Simulation summary

| Crystal | Symmetry | System | Functional | Remark | Result |
|---|---|---|---|---|---|
| Ge3Nb3N4O6 | Amm2 | - | DFT (PBEsol) | - | volume 11.7 Å³ per atom |
| GaCdTiMg | Pmmm | ε_biax = -1.5% in the (010) plane, all other strains zero | DFT (r2SCAN) | - | mean distance to the nearest neighbour 2.833 Å; shortest distance from Ti to its first shell of neighbours 2.833 Å; longest distance from Ti to its first shell of neighbours 2.963 Å |
| NbCo6Si4 | P-6m2 | - | PET-OMat-S (machine-learned potential) | - | elastic constant C44 126.3 GPa; Poisson's ratio (Hill average) 0.277; longitudinal speed of sound in a polycrystal 7.041 km/s; transverse speed of sound in a polycrystal 3.909 km/s; elastic Debye temperature 570.7 K |
| Sr2Ca2SbBiO | I4mm | - | SevenNet-0+D3(BJ) (machine-learned potential) | without LO-TO splitting | highest zone-center phonon frequency 217 cm⁻¹ |
| RhIrCr4Si2 | P-4m2 | - | PET-OMat-S (machine-learned potential) | - | bulk modulus 210 GPa |
| Cr2Hf3C4N | R3m | - | rMS-RPBEl | doubtful: the result may owe much to the strain of another method's geometry | net magnetic moment 0.39 μB per atom |
| Al2Hf5N3 | R-3m | +0.5% [11-20] uniaxial strain | DFT (PBEsol) | - | density of states within about 0.2 eV of the Fermi level 0.343 states/eV per atom; energy relative to the unstrained cell 0.331 meV/atom; uniaxial stress, positive in tension 1.498 GPa |
| BiHg2SbO6 | R-3 | - | DFT (PBEsol) | - | volume 14.0 Å³ per atom |